Computed values

Formula	Space group	Case	Functional	Remark	Result
TaH2	Fm-3m	r2SCAN structure	HSE06	-	ρ₀ × λ, isotropic constant electron mean free path 7.46 ×10⁻¹⁶ Ω m²
YAG (YAG)	Ia-3d, No. 230	Zr dopant on an Al site (Zr_Al), substitutional site 16a, coordination number 6 with O ligands, mean bond length at the site 1.92 Å	HSE06	a lower state may be missing; a charge may not be stable; this method missed its lab check on levels	300 K emission peak width (FWHM) for capture of a VBM hole by the 0 charge state 0.71 eV
gaseous ReS2	-	name: rhenium disulfide	r2SCAN-D4//ωB97X-D3(BJ)	not checked against measurements; a ground state's spin is unsure	first adiabatic ionization energy 8.38 eV
silver (Ag)	-	diffusion of interstitial F, path: the lowest for long-range travel	RPBE	a doubtful electronic state; the same calculation in PBEsol missed its lab check	migration volume (positive if pressure raises the barrier) 2.5 Å^3; strain derivative of the migration barrier for biaxial strain in the (111) plane (tensile positive), minimum over orientations -75 meV/%; highest slope of migration energy vs. tensile biaxial strain in the (111) plane among hop orientations 7 meV/%; dE_m/dε (uniaxial stress ∥ [100], tensile ε > 0) -2 meV/%
Re7B3	P63mc, No. 186	relaxed using the r2SCAN functional	LAK + Boltzmann transport with a constant mean free path	the same calculation in r2SCAN missed its lab check; a component's sign depends on the scattering that is assumed	ordinary RH at 295 K (H ∥ a, low-field limit, negative if electron-like) -0.310 ×10⁻¹⁰ m³/C; low-field ordinary RH (295 K, H ∥ c) -1.95 ×10⁻¹⁰ m³/C; orientationally averaged weak-field ordinary Hall coefficient at 295 K -0.855 ×10⁻¹⁰ m³/C
Nb3B4	Immm	r2SCAN structure, axes a < b < c	HSE06	-	resistivity–mean free path product for transport along a, constant-λ approximation 8.83 ×10⁻¹⁶ Ω m²; (ρ₀λ)_b, constant mean free path 11.1 ×10⁻¹⁶ Ω m²; resistivity–mean free path product for transport along c, constant-λ approximation 12.9 ×10⁻¹⁶ Ω m²; resistivity times electron mean free path (same λ for all states, from the directional mean of the conductivity) 10.7 ×10⁻¹⁶ Ω m²
amorphous multicomponent oxide with In, Ga and Zn cations in a mole ratio of 1:1:2	-	O atom (bonded to 1 Ga and 3 Zn; 3.96 Å from the defect) at interstitial H (charge +1; as a hydroxyl; nearest metals Ga at 2.3 Å, Zn at 2.4 Å, Zn at 2.5 Å, Zn at 2.6 Å and In at 3.1 Å)	r²SCAN	not checked against measurements; a learned potential made the glass; without the cell's charged background, about 0.2 eV higher per unit of positive charge; with the core hole its sign may differ	O 1s binding energy shift without final-state effects, relative to the O average in the defect-free film -0.07 eV; initial-state O 1s core-level shift (CLS) from the same atom's binding energy in the pristine structure 0.10 eV
clean (110) surface of tungsten	-	reaction SiH2(NEt2)2 → SiH(NEt2)2* + H* (SiH2(NEt2)2 = bis(diethylamino)silane) at a full inhibitor layer of aniline (bound by aniline → C6H6N* + ½ H2; 2.0 per nm²), in-plane cell area 1.48 nm²	r2SCAN+rVV10	not checked against measurements	energy of the adsorbed products relative to the separated reactants -2.56 eV
gas-phase reaction Si(nPr)(OMe)3 → Si(nPr)(OMe)2 + OMe	-	-	a collision-limit estimate on PBE0-D3(BJ)	not checked against measurements	log10 k∞ (s⁻¹), upper bound, 200 °C -33.3; log10 k∞ (s⁻¹), upper bound, 300 °C -24.1; log10 k∞ (s⁻¹), upper bound, 400 °C -17.6
gas-phase negative ion formation via e⁻ + CI4 → CI3 + I⁻	-	-	PBE0-D3(BJ)//ωB97X-D3(BJ)	not checked against measurements	thermodynamic threshold energy at 0 K -1.47 eV
amorphous Si3N4, surface groups: 4.3 NH2/nm² + 4.3 NH/nm²	-	reaction N-H* + MoCl5 → N-MoCl4* + HCl at a full inhibitor layer of pinacolborane (bound by HBpin + H* → BC6H12O2* + H2; 1.7 per nm²), less one molecule per cell,, 1.16 nm² surface unit cell, gas-phase pressure of 10 Pa	transition-state theory on r2SCAN+rVV10	not checked against measurements; its edge-sharing tetrahedra may be unusually reactive; one patch of a glass that a learned potential made; the slab has a lower form; with estimated vibrations	Arrhenius activation energy referenced to the adsorbed state at 400 °C 0.63 eV; log10 of the frequency factor for reaction of the adsorbed molecule in s⁻¹ at 400 °C 13.2; log10 of the surface reaction rate constant relative to the adsorbed state, k in s⁻¹, T = 400 °C 8.5; log10 of the reverse rate constant in s⁻¹ at 400 °C 10.0; log10 γ (γ = reaction probability per collision) at 400 °C -0.1
clean (110) surface of molybdenum	-	reaction Ru(EtCp)2 → Ru(EtCp)* + EtCp* (Ru(EtCp)2 = bis(ethylcyclopentadienyl)ruthenium) at a full inhibitor layer of butanethiol (bound by BuSH → C4H9S* + ½ H2; 5.9 per nm²), in-plane cell area 1.54 nm²	optB88-vdW//r2SCAN+rVV10	not checked against measurements; from a constrained structure, not a true saddle; the inhibitors move aside, over an unknown barrier	transition-state level, with the zero of energy at the separated reactants 8.04 eV; activation barrier from the adsorbed state 8.70 eV; ΔETS, inhibited minus uninhibited surface, each at its best site 10.22 eV